We ran rev-vdW-DF2 on an antiparallel bilayer of CdI2-type ZnCl2 on GaS midway between AbbA BaC and AbbA CbA stacking (sites lettered from the bottom, anions in capitals, strained to a common lattice) (remark: not checked against measurements) and found that its E_rel (reference stacking: AbbA BaC) is 10.62 meV per unit cell, its vertical separation between the closest atomic planes of neighboring layers is 3.219 Å and its potential step (top vacuum minus bottom vacuum) is 68.0 mV.
We ran HSE06-D3(BJ) on r2SCAN+rVV10 geometries on a bilayer of ZrSSe (S-Zr-Se from the bottom) on GaSe midway between AbbA BaC and AbbA CbA stacking (sites lettered from the bottom, anions in capitals, strained to a common lattice) (remark: not checked against measurements; sensitive to the layer spacing, which this method didn't relax) and found that its E_rel (reference stacking: AbbA BaC) is 11.33 meV per unit cell.